Calculated properties

Task: estimate the rev-vdW-DF2 result for the surface reaction MoF6_ads → MoF5_ads + F_ads on Mo(110) with 10.7 × 10¹⁴ cm⁻² of preadsorbed NH (1.12 nm² cell) (remark: DFT didn't follow the whole path).
Answer: Mo-F bond length in the transition state (breaking bond) 2.38 Å, TS imaginary mode frequency with a frozen slab (absolute value) 122 1/cm, net Bader charge on the adsorbate in the activated complex -2.14 e and zero-point energy correction to the forward activation energy 0.03 eV

Q: What does rev-vdW-DF2 give for the Mo(NH2)F2(a) + H(a) → Mo(NH2)F(a) + HF(a) step on a β-Mo2N(001) slab with both Mo and N in the terminating layer?
A: The Mo-F bond length in the transition state (breaking bond) is 3.47 Å, the F–H distance in the transition state, forming bond is 1.15 Å, the TS imaginary mode frequency with a frozen slab (absolute value) is 635 1/cm, the net Bader charge on the adsorbate in the activated complex is -0.91 e and the zero-point energy correction to the forward activation energy is -0.07 eV.